First-principles data

compound	space group	system	functional	remark	result
one Co atom on a free-standing octahedral (1T) SnS2 monolayer missing one S atom from its upper face	-	as adsorbed, incident from above, supercell with 47 atoms in the sheet	r²SCAN+rVV10	-	top filled electronic level, measured from the vacuum level on the side where the atom sits -6.03 eV; energy of the lowest unoccupied state referenced to the atom-side vacuum level -5.18 eV
gas-phase protolysis IrCp(CO)2 + N2H4 → Ir(NH2NH)(CO)2 + CpH	-	-	CCSD(T)//ωB97X-D3(BJ)	the same calculation in ωB97M-V missed its lab check on transition metals' reaction enthalpies	H(products) − H(reactants) at 298 K 92.7 kJ mol⁻¹
prereaction complex for the ligand exchange ScBr3(g) + Si2H6(g) → ScHBr2(g) + SiH3SiH2Br(g)	-	spin singlet	PBE0-D3(BJ)//ωB97X-D3(BJ)	not checked against measurements	enthalpy relative to the separated reactants at 298 K -52.4 kJ mol⁻¹
the gas-phase dissociation BaH2⁺ (rearranged) → BaH⁺ + H	-	-	ωB97M-V//ωB97X-D3(BJ)	not checked against measurements	dissociation energy at 0 K 1.87 eV
bare Si(100), with buckled dimers (p(2×2))	-	band of the skeletal bend at N bonded to two C and Si (mixed with the motion of the slab's own bonds; the higher in wavenumber of 2 such; one mode per cell) at the reacting site after the step Hf(NEtMe)4 → Hf(NEtMe)3* + NEtMe*, 1.2 nm² cell	r²SCAN+rVV10	the product may have lower forms; less sure, as it couples to atoms that were held	relative contribution of the named vibration to the band 19 %
polar orthorhombic (Pca21) Hf0.5Zr0.5O2 with Ce on 12.5% of the cation sites	-	(111) film at +2% biaxial strain, one quasi-random Hf14Zr14Ce4O64 cell	r²SCAN	not checked against measurements	mean strain-clamped static permittivity, electronic plus ionic 29.4; static dielectric constant perpendicular to the film plane at constant strain 27.7; mean optical dielectric constant 5.13; ε_11^S (static, a = long axis) 23.8; κ along b (static, fixed strain) 31.5; static relative permittivity ε_r along the polar c-axis at constant strain 33.0
gas-phase electron-impact dissociative ionization YI3 + e⁻ → I⁺ + YI2 + 2e⁻	-	-	ωB97M-V//ωB97X-D3(BJ)	not checked against measurements; includes a large, rough spin-orbit shift	0 K thermochemical threshold energy 14.15 eV
H_i defect in amorphous In-Ga-Zn oxide, cation ratio In:Ga:Zn = 1:1:4	-	156-atom supercell, sample 4	DD-PBE0 + transition-state theory with r²SCAN prefactors	a learned potential made the glass; the activation energy is too high, to judge by measurements	base-10 logarithm of the defect diffusivity in cm²/s at 100 °C in the +1 charge state -15.7; base-10 logarithm of the defect diffusivity in cm²/s at 200 °C in the +1 charge state -12.6; base-10 logarithm of the defect diffusivity in cm²/s at 300 °C in the +1 charge state -10.7; base-10 logarithm of the defect diffusivity in cm²/s at 400 °C in the +1 charge state -9.3
amorphous In-Ga-Zn oxide (In:Ga:Zn = 1:3:6)	-	O atom (bonded to 3 Ga; 2.35 Å from the defect) at interstitial H (charge -1; as H on metal; nearest metals Ga at 1.7 Å, Zn at 1.8 Å, Ga at 2.2 Å, Ga at 2.6 Å and In at 3.5 Å)	HSE06 on r²SCAN geometries	such values missed their lab check; a learned potential made the glass; usually not the lowest form at this charge	nuclear quadrupole coupling constant C_Q of ¹⁷O 4.87 MHz
MeNH2 adsorbed on bare Ge(100), with buckled dimers (p(2×2))	-	undissociated, 0.78 molecules/nm²	r²SCAN+rVV10	-	E_def(surface) 0.10 eV; energy cost of distorting the adsorbate from its free geometry to its adsorbed geometry 0.02 eV; interaction energy between the distorted adsorbate and distorted surface -1.63 eV; nonlocal vdW term of the adsorption energy -0.21 eV
tantalum boride (Ta2B)	#140	DFT-r2SCAN optimised crystal structure	r²SCAN with spin–orbit coupling + Boltzmann transport with a constant mean free path	the same calculation in r2SCAN missed its lab check; the lattice has imaginary phonons at 295 K in one or more functionals; so anisotropic that a polycrystal's value can lie far from the mean	ordinary R_H at 295 K (H ∥ a, low-field limit, negative if electron-like) -2.10 ×10⁻¹⁰ m³/C; ordinary Hall coefficient R_0 in the low-field limit (T = 295 K, H ∥ c, negative for electrons) 0.965 ×10⁻¹⁰ m³/C; directional mean of the ordinary Hall coefficient for ω_cτ ≪ 1 at 295 K (R_H < 0 for electrons) -1.08 ×10⁻¹⁰ m³/C
isolated W adatom on single-layer MoS2	-	unreacted with the surface	rev-vdW-DF2	the same calculation in r2SCAN+rVV10 missed its lab check; rests on an intact structure that is metastable against reacting with the surface	single-atom adsorption strength relative to the gas-phase atom (higher = more strongly bound) 2.30 eV
the reaction RuH(PF3)2* → Ru(PF3)2* + H* on Ru/Si-terminated CsCl-type RuSi(110)	-	-	rev-vdW-DF2	this method missed its lab check	transition-state energy relative to the adsorbed reactant 0.59 eV
rutile TiO2 with 2 Ti replaced by Al and 1 oxygen vacancy in a supercell of 16 formula units	-	lowest-energy configuration found, (110) film strained 50% of the way to the RuO2 lattice, space group Cm, ideal rutile axes with a ≤ b	DFT-LDA	the same calculation in PBEsol on the r2SCAN+rVV10 structure missed its lab check; the rutile cell can't hold a distortion that may lower it; for one orientation of the dopants	a-axis high-frequency permittivity ε_∞ 6.37; ε^∞_bb 6.37; optical dielectric constant along the c axis 7.54
interstitial-type O defect near the boundary of non-crystalline Al2O3 on non-crystalline InGaZnO4	-	5.3 Å into the amorphous InGaZnO4 from interface 2, bonded to 1 Ga + 1 O + 1 Zn at charge +2, bonded to 1 Ga + 2 In at charge -2	HSE	one site in one model	total spin magnetisation in charge state -1 1 μ_B; nearest-neighbor distance of the O atom, to Ga, charge state -1 1.948 Å; IAO atomic charge of O for the defect in charge state -1 -0.62 e; largest atomic Hirshfeld spin population, on O, charge state -1 0.55 μ_B
RuBr2(CO)3⁻(g) → RuBr2(CO)2⁻(g) + CO(g)	-	-	ωB97M-V//ωB97X-D3(BJ)	not checked against measurements	dissociation energy at 0 K 0.81 eV
bare C54-TiSi2(001)	-	reaction MoO2Cl2 → MoO2Cl* + Cl* at a full inhibitor layer of acetylacetone (enol) (bound by Hacac → C5H7O2* + H*; 2.6 per nm²), 1.57 nm² cell, gas at 10 Pa	transition-state theory on rev-vdW-DF2//r²SCAN+rVV10	not checked against measurements; from a constrained structure, not a true saddle; other bonds change too; the inhibitors move aside, over an unknown barrier; the slab has a lower form; the top may be a constrained point on the way into the layer; with estimated vibrations	decadic logarithm of the reverse reaction rate constant, k in s⁻¹, at 400 °C 6.8
the (021) twin boundary in monoclinic ZrO2	-	-	HSE	from thin grains and few k-points, so it can be tenths of an eV off; the two grains' band edges are offset, which narrows the gap; a lower structure may exist; may depend on the cell's size	theoretical band-gap energy 5.34 eV; topmost occupied level with respect to the bulk VBM -0.11 eV; lowest unoccupied state energy referenced to the bulk conduction-band minimum -0.02 eV
bare Mo(110)	-	reaction MoCl5 → MoCl4* + Cl* at a full inhibitor layer of butylphosphonic acid (bound by BuPO3H2 → PC4H10O3* + ½ H2; 5.9 per nm²), 1.54 nm² cell, gas at 10 Pa	transition-state theory on rev-vdW-DF2//r²SCAN+rVV10	not checked against measurements; each molecule is taken to wait as the bound ion; from a constrained structure, not a true saddle; the adsorbed precursor is ionized, so this holds only at about one per cell; with estimated vibrations	log10 of the forward rate constant from the adsorbed state (s⁻¹) at 400 °C -47.5
gas-phase EI fragmentation TaF2 + e⁻ → [TaF]⁺ + F + 2e⁻	-	-	PBE0-D3(BJ)//ωB97X-D3(BJ)	not checked against measurements; a ground state's spin is unsure	0 K thermochemical threshold energy 14.10 eV
CH3C(O)NC/Rh(111) adsorption system	-	-	rev-vdW-DF2	this method missed its lab check	formation energy (gas-phase reference states: CH4, NH3, H2O, H2) 3.27 eV
the aqueous equilibrium [La(H2O)9]³⁺ + HO2⁻ ⇌ [La(HO2)(H2O)7]²⁺ + 2 H2O	-	ligand, in any protonation state: peroxide	r²SCAN-D4/SMD//B3LYP-D4 with 12 explicit outer waters	the same calculation in ωB97M-V/SMD missed its lab check; the method's mean absolute error on like measurements is 1.9 log units	decadic logarithm of the complexation constant at 25 °C 3.8
amorphous Al2O3 with 7.2 OH per nm²	-	reaction OH* + MeSH → SMe* + H2O (MeSH = methanethiol), 1.11 nm² cell, gas at 10 Pa	transition-state theory on rev-vdW-DF2//r²SCAN+rVV10	this method missed its lab check on sticking probabilities; no saddle was found; one patch of a glass that a learned potential made; the slab has a lower form	log10 of the probability of reaction per gas-surface collision at 250 °C -9.8
indium phosphide (InP)	-	Li dopant on an In site, spin magnetic moments of 1 and 0 μB in charge states -1 and -2, respectively	HSE06 + one-dimensional multiphonon theory	from an extrapolated curve; near or past the s-wave limit, so it only shows fast capture; such values missed their lab check badly, and real capture can be far faster	direct multiphonon hole capture cross-section at 300 K, charge state -2 2.3e-12 cm²; direct multiphonon hole capture cross-section at 150 K, charge state -2 4.3e-12 cm²; direct multiphonon hole capture cross-section at 450 K, charge state -2 1.5e-12 cm²; direct multiphonon rate coefficient for hole capture at T = 300 K into the defect with initial charge q = -2 3.3e-05 cm³/s; E_a(σ_p) near 300 K, q = -2 before capture -0.03 eV
an O vacancy near the interface of amorphous SiO2 on amorphous InGaZnO4	-	0.8 Å into the amorphous InGaZnO4 from interface 1, total charge 0, reaction: among the atoms of the O vacancy + H2, a step that breaks Ga-H, In-O, In-O, In-Si and O-H and forms Ga-H, In-O, In-O and Si-H	r²SCAN+rVV10 + transition-state theory with a kT/h prefactor	one path at one site in one model; a more direct path may be much lower; not checked against measurements	log10(k_f/s⁻¹) with zero-point energy correction at 125 °C -2.8; log10(k_f/s⁻¹) with zero-point energy correction at 400 °C 3.8; log10 k_−1 (k_−1 in s⁻¹, reverse step, ZPE-corrected) at 125 °C -6.9; log10 k_−1 (k_−1 in s⁻¹, reverse step, ZPE-corrected) at 400 °C 1.4
aqueous cleavage of the Si-O bond of Si(OH)-O at a corner of the cage Si4O6, whose other corners bear H (a cluster model of SiO2) by F⁻	-	3 extra explicit H2O, [etchant] = 1 M, associative pathway	PBE0-D3(BJ)/SMD//B3LYP-D4	this method missed its lab check	Gibbs free energy barrier at 25 °C (largest rise from the reactants or any preceding minimum) 38.1 kJ mol⁻¹; log10 of the per-bond transition state theory rate in s⁻¹ at 25 °C in 1 M etchant 6.1
formation of [Y(C2H4NO2)(H2O)6]²⁺ and 2 H2O from [Y(H2O)8]³⁺ and C2H4NO2⁻ in aqueous solution	-	ligand, in any protonation state: glycinate	LC-ωPBE-D3(BJ)/SMD//B3LYP-D4 with no outer waters	the same calculation in ωB97M-V/SMD missed its lab check; the method's mean absolute error on like measurements is 8.8 log units	decadic logarithm of the complexation constant at 25 °C 11.3
AlN(10-10), with one OH on each top Al and one H on each top N	-	etch step *Al + *OH + HF(g) → *Al-F + H2O(g) (HF turning OH into H2O), 0.93 nm² cell	RPBE//r²SCAN+rVV10	not checked against measurements; the surface is metastable, as it has a lower form	activation energy E_a with respect to the adsorbed reactant state 0.51 eV; E(TS) − E(separated reactants) 0.09 eV; transition-state energy relative to the adsorbed products 0.30 eV; maximum energy increase from any state to any later state along the reaction path, counting desorption 0.51 eV
ferroelectric o-phase (Pca21) ZrO2 (111) layer between two grounded Ru (0001) contacts	-	6 cation planes thick, hcp Ru strained to fit the film, abrupt single-domain model, polarization counted from cubic fluorite, polarized from bottom to top, with one O vacancy in the outermost layer at the bottom interface, one per 46 Å², neutral cell	LDA on r²SCAN+rVV10 geometries	not checked against measurements	ΔE_vac (ref. O2, 0 K, uncorrected) 3.85 eV
amorphous In-Ga-Zn oxide (In:Ga:Zn = 2:1:1)	-	H atom (neighbours Zn at 1.64 Å (which has 3 O), In at 1.98 Å (6 O), In at 2.44 Å (6 O); nearest O at 2.54 and 2.61 Å) at interstitial H (charge -1; as H on metal; nearest metals Zn at 1.6 Å, In at 2.0 Å, In at 2.4 Å, Zn at 2.8 Å and Ga at 3.7 Å)	r²SCAN	such values missed their lab check, which had only other elements; a learned potential made the glass; usually not the lowest form at this charge; includes a lasting rearrangement of the glass	²H NMR quadrupolar coupling parameter C_Q 0.062 MHz; EFG asymmetry parameter η 0.40
interstitial C near the interface of SiO2 on the polar faces of 4H-SiC	-	1.0 Å into the amorphous SiO2 from interface 1, the Si face, (0001), of 4H-SiC against SiO2, bonded to 1 H + 1 O + 1 Si at charge +2, bonded to 1 O + 3 Si at charge -2	HSE	one site in one model; one charge is only metastable; the defect moves or rebonds away from this site; this method missed its lab check	(+1/0) charge transition level above the VBM of 4H-SiC -0.12 eV; +1/0 transition level below the CBM of 4H-SiC 3.25 eV; (+1/0) charge transition level above the VBM of amorphous SiO2 2.10 eV; trap level (+1/0) below E_C of a-SiO2 5.37 eV; (0/-2) charge transition level above the VBM of 4H-SiC 4.01 eV; 0/-2 transition level below the CBM of 4H-SiC -0.88 eV
free-standing (001) slab of polar orthorhombic (Pca21) Hf0.5Zr0.5O2 with 6 cation layers	-	polar axis c, Hf and Zr in alternate planes, 1×2 cell, with 2 × (OH⁻ added on the positive face and H⁺ added on the negative face), doped with 2 Y for Hf and 1 O vacancy per 53 Å² cell, dopants in the outermost cation layer at the polarization's negative face	r²SCAN+rVV10	not checked against measurements; sensitive to the arrangement of H	change in vacuum-level discontinuity on dopant incorporation (surface with positive polarization charge minus surface with negative polarization charge) -0.77 eV